Calculated properties

Formula; Space group; Theory; Formation energy from the elements [eV/atom]
La3Bi2Se; Immm; SG4; -1.35